When unstrained CsCl (Pm-3m) is measured, the static permittivity is 6.95. Within GGA-PBEsol, alpha-caesium chloride ((001)-plane biaxial strain: +0.75%) is found to have an ε(0) of 8.6.
Experimentally, unstrained La2O3 (P-3m1) has a static permittivity of 30 (approximate). hexagonal lanthanum(III) oxide in P$\bar{3}$m1 (+3% (0001) biaxial strain, out-of-plane dimension fixed) was studied in GGA-PBEsol, where its ε(0) equals 39.8.
AlGaScN$_{3}$ in P3m1 was studied in GGA-PBE, where its ε(0) equals 43.9.
Measurements on unstrained PbTiO3 (P4mm) find a static permittivity of 203 (eps33, constant stress, poled). Within GGA-PBEsol, tetragonal PbTiO3 in P4mm (-2.4% biaxial strain in the (001) plane) is found to have an ε(0) of 37.5.
Experimentally, BP (F-43m) has a static permittivity of 11 (cubic, 298 K). cubic boron monophosphide was studied in GGA-PBEsol, where its ε(0) equals 9.4.
Experimentally, unstrained SnS (orthorhombic, distorted NaCl, Pnma) has a static permittivity of 32. Within GGA-PBEsol, stannous sulfide in Pnma ((010)-plane biaxial strain: -0.8%) (remark: doubtful) is found to have an ε(0) of 49.0.
Experiment gives CaMgC2O6 (R-3) a static permittivity of 6.8 (dolomite). dolomite CaMgC2O6 in R-3 was studied in GGA-PBEsol, where its ε(0) equals 7.8.
Experimentally, unstrained GaN (P63mc) has a static permittivity of 8.9 (300 K). gallium mononitride ((0001)-plane biaxial strain: +1.5%) was studied in GGA-PBE, where its ε(0) equals 11.4.